[DFT (PBEsol)] δ-Pd2Al3 (P-3m1), neutral O interstitial, 30-atom cell, Pd-rich: formation energy = -1.84 eV
[DFT (LDA)] Ti2RuNiSi2 (R-3m, no. 166), neutral Si antisite on the Ni site, 24-atom cell, from the pure elements: formation energy = 1.27 eV
[DFT (PBEsol)] δ-hafnium(III) nitride, neutral N vacancy, 32-atom cell, N-rich: formation energy = 3.40 eV
[GFN1-xTB (tight binding)] face-centered cubic elemental rhodium, neutral native Rh interstitial, 27-atom cell, from the pure elements: formation energy = 5.01 eV
[DFT (r2SCAN)] MnZnS2 (Cm, no. 8), neutral native Zn interstitial, 32-atom cell, from the pure elements (remark: doubtful: it includes the strain energy of another functional's geometry): formation energy = 2.99 eV
[DFT (LDA)] Ge2SbGaTe5 (P3m1, no. 156), neutral Te antisite on the Ga site, 36-atom cell, from the pure elements: formation energy = 0.68 eV
[PET-OMat-S (machine-learned potential)] ytterbium (Fm-3m, no. 225), neutral native Yb interstitial, 27-atom cell, from the pure elements: formation energy = 2.76 eV
[DFT (PBE)] Ru3Rh2NiAl6 (C2/m), neutral Al vacancy (next to 2 Ni, 2 Rh and 4 Ru), 24-atom cell, from the pure elements: formation energy = 3.82 eV
[DFT (PBEsol)] ruthenia (P4_2/mnm, no. 136), neutral O vacancy, 24-atom cell, Ru-rich: formation energy = 2.21 eV
[DFT (LDA)] SnSi4C5 (P3m1, no. 156), neutral Si vacancy (site 4 of 4), 30-atom cell, from the pure elements (remark: doubtful: it includes the strain energy of another functional's geometry): formation energy = 7.83 eV
[SCAN] MgTaNbO6 (P4_2nm, no. 102), neutral Nb antisite on the Ta site, 36-atom cell, from the pure elements (remark: doubtful: it includes the strain energy of another functional's geometry): formation energy = 0.25 eV
[DFT (LDA)] MgPb2S2Se (C2/m, no. 12), neutral Mg vacancy, 30-atom cell, from the pure elements: formation energy = 3.43 eV
[DFT (r2SCAN)] CdZnSeTe (R3m, no. 160), neutral Te antisite on the Se site, 28-atom cell, from the pure elements (remark: doubtful: it includes the strain energy of another functional's geometry): formation energy = 0.44 eV
[DFT (PBEsol)] In2Ga3AlP6 (P1, no. 1), neutral In vacancy (site 2 of 2), 24-atom cell, from the pure elements (remark: doubtful: it includes the strain energy of another functional's geometry): formation energy = 4.11 eV
[PET-OMat-S (machine-learned potential)] GeSi5 (P3m1, no. 156), neutral Si vacancy (site 4 of 10), 48-atom cell, Si-rich: formation energy = 3.23 eV
[SevenNet-l3i5+D3(BJ) (machine-learned potential)] hafnium zirconate (P-4m2, no. 115), neutral Zr vacancy, 24-atom cell, from the pure elements: formation energy = 16.27 eV